Ba<sub>2</sub>ZnBiSb in #36 by r2SCAN+rVV10 → theoretical electronic band gap 0.36 eV
C<sub>20</sub>H<sub>22</sub>Mo<sub>2</sub>N<sub>2</sub>O<sub>8</sub> in #2 by hybrid DFT (HSE06) → theoretical electronic band gap 1.22 eV
La4InGe3 in Pmm2 by DFT (r2SCAN) → theoretical electronic band gap 0.00 eV
CsK<sub>2</sub>OCl in #123 by hybrid DFT (HSE06) → theoretical electronic band gap 1.74 eV
Ag8TiS6 in Pmn21 by hybrid DFT (HSE06) → theoretical electronic band gap 1.70 eV
Ta<sub>5</sub>Nb<sub>4</sub>Pd in #123 by DFT (r2SCAN) → theoretical electronic band gap 0.00 eV
C5H9Cl2N3 in P21/c by hybrid DFT (HSE06) → theoretical electronic band gap 4.15 eV
LaGaSe<sub>2</sub> in #11 by hybrid DFT (HSE06) → theoretical electronic band gap 0.40 eV
La<sub>4</sub>Ni<sub>2</sub>InGe<sub>4</sub> in #12 by DFT (r2SCAN) → theoretical electronic band gap 0.00 eV
Zn2TiO4 in P4322 by hybrid DFT (HSE06) → theoretical electronic band gap 4.16 eV; vs expt.: Zn2TiO4 (cubic inverse spinel, Fd-3m): optical gap 3.44 eV (direct Tauc plot, phase assigned within multiphase powder, diffuse reflectance Tauc plot)
Cu<sub>2</sub>AuZn in #123 by DFT (r2SCAN) → theoretical electronic band gap 0.00 eV
NaYMgCl<sub>6</sub> in #163 by r2SCAN+rVV10 → theoretical electronic band gap 5.45 eV
MnInBr<sub>2</sub>F in #123 by r2SCAN+U+rVV10 → theoretical electronic band gap 1.42 eV
C<sub>15</sub>H<sub>9</sub>Br<sub>3</sub>N<sub>2</sub>O<sub>4</sub>S in #2 by hybrid DFT (HSE06) → theoretical electronic band gap 3.41 eV
HgInGaTe<sub>4</sub> in #82 by hybrid DFT (HSE06) → theoretical electronic band gap 1.42 eV
Tl<sub>2</sub>YInCl<sub>6</sub> in #146 by r2SCAN+rVV10 → theoretical electronic band gap 2.96 eV
GdDyCu<sub>2</sub>O<sub>2</sub>S<sub>2</sub> in #99 by hybrid DFT (HSE06) (remark: 4f levels left out) → theoretical electronic band gap 2.72 eV
FrSbBrF<sub>3</sub> in #2 by hybrid DFT (HSE06) → theoretical electronic band gap 4.86 eV
K5LiGe2O7 in P21/c by hybrid DFT (HSE06) → theoretical electronic band gap 5.01 eV
NH<sub>4</sub>V(HPO<sub>3</sub>)<sub>2</sub> in #36 by r2SCAN+U+rVV10 → theoretical electronic band gap 1.62 eV
lutetium niobate in #13 by GW (G0W0 from r2SCAN) → theoretical electronic band gap 5.41 eV
LiRuIrSi in #216 by hybrid DFT (HSE06) → theoretical electronic band gap 0.00 eV
SrAgIrF6 in P-31c by hybrid DFT (HSE06) → theoretical electronic band gap 3.77 eV
LiCdPO<sub>4</sub> in #33 by hybrid DFT (HSE06) → theoretical electronic band gap 5.23 eV